Simulation summary

1. TiNb2Mo3(010) slab (Cmm2), film thickness 11.3 Å: HSE03 E_vac − E_F 4.56 eV